Compound; Symmetry; Functional; 400–700 nm absorption cross section per volume of a sphere in water in the small-particle limit [μm²/μm³]; 700–1350 nm absorption cross section per volume of a sphere in water in the small-particle limit [μm²/μm³]
HfZr2P2; P4/mbm, no. 127; DFT (r2SCAN); 15; 5.0
Ba2AgZn5; Cmcm, no. 63; DFT (r2SCAN); 24; 4.0
NiAuS2; R-3m, no. 166; DFT (r2SCAN); 14; 7.6
Sc3Au4Zn2; C2/m, no. 12; DFT (r2SCAN); 19; 6.2